Simulation summary

With LDA, we obtain for O3PbSb in Pm-3m an average volume per atom of 14.5 Å^3/atom.

With GW (G0W0 from PBE), we obtain for altaite (PbTe) (+1.6% biaxial strain in the (111) plane) a computed lowest direct bandgap of 0.882 eV. As measured, unstrained PbTe (rocksalt, Fm-3m) has a smallest direct gap of 0.32 eV (300 K).